Crystal & Space group & System & Theory & Result \\
\hline
orthorhombic Ca$_2$SnO$_4$ (calcium orthostannate) & Pbam, #55 & under uniaxial strain of -1.5% in the [001] direction & PBE+D3 & energy difference ΔE with respect to the unstrained lattice 1.956 meV/atom; uniaxial stress σ (positive in tension) -3.112 GPa \\
monoclinic CaNiSi$_2$O$_6$ & C2/c, #15 & - & DFT (r2SCAN) & maximum local spin moment 1.713 μB \\